First-principles data

revTPSS predicts that a thin (110)-oriented layer of ZnSe (zinc selenide) (t ≈ 8 Å, outermost Se atoms replaced with O) has an ionization potential of 5.38 eV.